First-principles data

Calculations on H interstitial near the a-Al2O3/β-Ga2O3(-201) interface (host a-Al2O3, depth from interface 2: 4.2 Å, bonded neighbors: 1 O at q = +1, 2 Al at q = -1) with r²SCAN (remark: one site in one model; one charge is only metastable; its depth differs with its charge; the same calculation in HSE06 missed its lab check) yield a transition level above valence band of β-Ga2O3 (+1/-1) of 4.01 eV.